Calculated properties

Er4SiSe3 (I4/mmm) | r2SCAN+rVV10 | volume 23.0 Å³ per atom